formula	space group	system	method	quasiparticle weight Z at the Fermi level by G0W0 from r2SCAN	narrowing of the bands at the Fermi level by G0W0 from r2SCAN [%]	occupied bandwidth by G0W0 from r2SCAN [eV]
NaNbTe2	R-3m	start: r²SCAN	G0W0 from r2SCAN	0.60	5	5.73